First-principles data

Si in the Σ5 (001) twist grain boundary of FCC Cu (solute concentration at the boundary of 1 atom/0.64 nm²) was studied in r2SCAN (remark: this method missed its lab check), where its E_seg at the most favorable segregation site, relative to a substitutional site in bulk Cu (negative if bound) equals -0.14 eV.